At the B3LYP-D4/C-PCM with 12 explicit outer waters level, [Fe(CN)$_2$(H$_2$O)$_4$]+ in water (octahedral, sextet, ligand bound by 2 C; ligand, in any protonation state: cyanide) shows an average Fe–C(ligand) bond length of 2.148 Å, an average Fe–O$_w$ bond distance of 2.061 Å, a number of hydrogen bonds donated to outer-sphere water molecules of 8 and a n$_{HB}$ accepted from outer-shell waters of 4.